DFT results

When Ba<sub>2</sub>Cu<sub>3</sub>AgO<sub>4</sub> (C2/m, No. 12) (under an applied pressure of 4.5 GPa) is calculated with HSE06, the longest distance from Ba to its first shell of neighbours is 2.888 Å and the change in volume is -6.191 %.
We ran r2SCAN on Tl<sub>2</sub>BaSn<sub>2</sub>Te<sub>4</sub> (C2/m, No. 12) (uniaxial strain ∥ [010]: +1.5%) and found that its longest distance from Ba to its first shell of neighbours is 3.503 Å and its mean transverse strain is -0.419 %.